single W adatom at a close-packed step on vicinal Au(100) by r2SCAN+rVV10 (remark: the adatom is metastable, as it's lower once it enters or rearranges the surface) -> nearest-neighbor Au distance at the step foot 2.64 angstrom, adatom Bader charge at the step's foot 0.93 e, magnitude of the Hirshfeld spin moment at the step's foot 2.76 μ_B